crystal & symmetry & system & functional & remark & result \\
\hline
Ga2Ti7O6 & No. 12 & - & TM & - & calculated band gap E_g 0.00 eV \\
Fe6CoPt2Ru & P4mm & - & r2SCAN & doubtful: it includes the strain energy of another functional's geometry & formation enthalpy -0.10 eV atom⁻¹ \\
C10H14O4Pt & No. 2 & -2.4% equibiaxial strain in (001), other strain components zero & rev-vdW-DF2 & - & calculated lowest direct band-gap energy E_dir 2.385 eV \\
Pb5Cu4Y2 & No. 139 & - & PBEsol & - & wavenumber of the lowest-lying optical phonon at the Brillouin zone centre (negative if imaginary) -37.99 cm-1 \\